DFT results

compound & symmetry & case & functional & remark & theoretical band-gap energy [eV] \\
\hline
cubic Cs2KCrBr6 & Fm-3m, No. 225 & (110) surface plane, 15.7 Å film & HSE12 & - & 3.15 \\
orthorhombic BaSrSn4O6 & Amm2, No. 38 & - & AM05 & - & 0.51 \\
Nb2FeGa3 & P63/mmc & (10-10) surface, 8.7 Å film & PBEsol+DMFT & - & 0.00 \\
monoclinic BaAs3 & P2_1/c, No. 14 & (010) surface plane, 11.7 Å film & HSEsol & - & 0.00 \\
triclinic CsRbBi2O5 & P1, No. 1 & - & GW (G0W0@r²SCAN) & - & 2.79 \\
Ga2Al3PSb3As & C2 & - & GGA-PBEsol & doubtful: it relaxed to a cell whose proportions differ from the given one's by over 8% & 0.48 \\
W4Ru6NiPt & P1 & - & HSE & - & 0.00 \\
hexagonal Zr3Ti3CoSe2 & P-62m, No. 189 & - & vdW-DF3-opt1 & - & 0.00 \\
orthorhombic FeIr3Zn2 & Cmmm, No. 65 & - & HSE & - & 0.00 \\
cubic LiNbCoAl & F-43m, No. 216 & - & r²SCAN & - & 0.69 \\
IrCo2Ni & - & (11-20) film, about 8 Å thick, with Ru for the outermost Co & HISS & - & 0.00 \\
tetragonal Fe4Co3PtNi2 & P4mm, No. 99 & - & HSE & - & 0.00 \\